Computed values

## In4Ga3P6As (R3m, rhombohedral), Ge at the P position (site 1 of 6), 1-in-18 replacement
MS1 results
remark: doubtful: it includes the strain energy of another functional's geometry
substitution energy: 1.21 eV